{"formula": "amorphous SiO2 with 4.1 OH per nm²", "case": "Zr atom (in C12H34N4Zr; bonded to 4 N, and to O of the surface) of reacted Zr(NEtMe)4 (turned into C12H34N4Zr (with H2 from the slab, on O)), coverage 0.69 per nm²", "xc": "r²SCAN ΔSCF on r²SCAN+rVV10 geometries", "remark": "not checked against measurements; one small patch, and a learned potential made the glass; the surface is metastable, as it has a lower form; other products may be lower; less sure for a transition metal in a compound", "core-level Zr 3d5/2 binding-energy shift (relative to Zr bonded to 4 N in gaseous Zr(NEtMe)4) [eV]": 1.88, "initial-state part of the Zr 3d5/2 shift (relative to Zr bonded to 4 N in gaseous Zr(NEtMe)4) [eV]": 2.27, "final-state (screening) part of the Zr 3d5/2 shift (relative to Zr bonded to 4 N in gaseous Zr(NEtMe)4) [eV]": -0.39}